compound	symmetry	system	method	remark	result
Bi₂AuMg₆	P6̄2m	neutral Mg vacancy (VMg) (10-fold site), 27-atom cell	DFT (LDA)	-	mean density of states in a window of roughly ±0.4 eV centred on EF 0.359 states/eV per atom
La₈SiGe₅	I4̄	substitutional As impurity at the Ge site (AsGe) (site 2 of 2), 1 in 10	DFT (r2SCAN)	-	cell length a 9.377 Å; unit-cell parameter c 9.370 Å; average distance from the impurity site to the 8 nearest atoms 3.262 Å; atomic volume change ΔΩ/Ω0 -0.469 %
K5AuCl4	C2/m	-	DFT (LDA)	doubtful: it includes the strain energy of another functional's geometry	E_form -1.66 eV atom⁻¹
PtMg₁₁Sr	P1̄	neutral Sr antisite on the Mg site (SrMg) (next to 8 Mg and 2 Pt), 26-atom cell, from the pure elements	DFT (r2SCAN)	-	ΔEf 1.47 eV
Al₃GaAs₃Sb	Amm2	substitutional Be impurity at the Al site (BeAl) (next to 2 As and 2 Sb), 1 in 12	DFT (r2SCAN)	-	energy of substitution 0.92 eV
In2AlPAs2	P-3m1	neutral As vacancy, 24-atom cell, from the pure elements	DFT (r2SCAN)	-	ΔEf 0.42 eV
Al₂FeSc	P4/mmm	(1 1 0) face, 6.2 Å film	DFT (PBEsol)	-	mean density of states in a window of roughly ±0.2 eV centred on EF 1.235 states/eV per atom; maximum local spin moment 1.904 μB
InLaOSe₂	Aem2	substitutional Y impurity at the La site (YLa), 1 in 8	M06-SX	-	calculated widest gap in the density of states around EF 2.112 eV; calculated HOMO-LUMO gap 2.112 eV
Ti₂HfBa₃O₉	P3̄m1	substitutional vanadium impurity at the Ti site, 1 in 4	hybrid DFT (HSE06)	-	total spin magnetic moment of the cell 1 μB; maximum local spin moment 0.862 μB
Cd5S2SeTe2	Cm	neutral S vacancy (site 1 of 2), 30-atom cell	evGW0@PBEsol	-	calculated widest gap in the density of states around EF 1.633 eV; calculated HOMO-LUMO gap 1.633 eV
U2RuC2	I4/mmm	(001) surface, 12.3 Å film	DFT (LDA)	doubtful	surface energy per unit area 2.43 J/m2
Zn₂Ir₄ZrHf	I4̄m2	-	MACE-MPA-0 (machine-learned potential)	-	G_VRH 62.86 GPa; Young's modulus E in the Hill approximation 171.3 GPa; elastic stiffness constant C11 304.2 GPa; elastic stiffness constant C12 136.4 GPa; elastic stiffness constant C13 195.3 GPa; elastic stiffness constant C33 217.3 GPa
AlMnNb₆	Pm3̄	-	DFT (PBEsol)	-	cell length a 5.081 Å
Zr₃HfO	R3̄m	substitutional F impurity at the O site (FO), 1 in 7	DFT (PBEsol)	-	energy of substitution 2.24 eV
GeSi₅	C2	-	r2SCAN0	-	calculated widest gap in the density of states around EF 1.873 eV; calculated HOMO-LUMO gap 1.873 eV
La3In2	Immm	(010) surface, 11.1 Å film	hybrid DFT (HSE06)	-	work function 4.06 eV
SnGe₁₁	C222	neutral Ge vacancy (VGe) (site 5 of 5), 24-atom cell, Sn-rich	revTPSS	doubtful: it includes the strain energy of another functional's geometry	ΔEf 2.08 eV
FeAg₂GeSe₄	Pm	substitutional Al impurity at the Ge site (AlGe), 1 in 4	DFT (r2SCAN)	-	cell length a 6.814 Å; lattice constant b 7.940 Å; unit-cell parameter c 7.302 Å; average distance from the impurity site to the 4 nearest atoms 2.397 Å; atomic volume change ΔΩ/Ω0 -0.236 %
Pt₂SSe₃	Pm	-	DFT (LDA)	-	mean density of states in a window of roughly ±0.4 eV centred on EF 0.196 states/eV per atom
Al₅BN₃As₃	P3m1	-	DFT (LDA)	-	mean density of states in a window of roughly ±0.4 eV centred on EF 0.114 states/eV per atom
CuRuCaSi₂	I4̄m2	-	PET-MAD-S 1.6 (machine-learned potential)	-	mean atomic volume 16.2 Å^3/atom
GaFe₆	R3̄m	(0001) face, 11.4 Å film	hybrid DFT (HSE06)	doubtful: it includes the strain energy of another functional's geometry	surface energy per unit area 2.53 J/m2
TlCsSe₂	I4/mcm	-	WC	-	mean atomic volume 33.0 Å^3/atom
SnTi₄C₂Se	P6̄m2	neutral Ti antisite on the Sn site (TiSn), 32-atom cell	HISS	-	mean density of states in a window of roughly ±0.4 eV centred on EF 0.354 states/eV per atom